DFT results

## amorphous In-Ga-Zn oxide (In:Ga:Zn = 2:3:1), O atom (bonded to 2 In, 1 Ga and 1 Zn; 3.89 Å from the defect) at interstitial H (charge +1; as a hydroxyl; nearest metals Zn at 2.5 Å, In at 2.7 Å, Zn at 2.7 Å, In at 2.8 Å and Ga at 3.1 Å)
r²SCAN results
remark: such values missed their lab check; a learned potential made the glass; includes a lasting rearrangement of the glass
quadrupole coupling C_Q of ¹⁷O: 3.69 MHz
field-gradient asymmetry η: 0.84

## amorphous In-Ga oxide (In:Ga = 1:1), O atom (bonded to 1 In and 2 Ga; 2.93 Å from the defect) at interstitial H (charge -1; as a hydroxyl; nearest metals Ga at 2.4 Å, Ga at 2.6 Å, Ga at 2.6 Å, In at 2.7 Å and In at 3.4 Å)
HSE06 on r²SCAN geometries results
remark: such values missed their lab check; a learned potential made the glass; metals trap two of the electrons, and in HSE06 such forms are almost never as stable as charge +1
quadrupole coupling C_Q of ¹⁷O: 4.46 MHz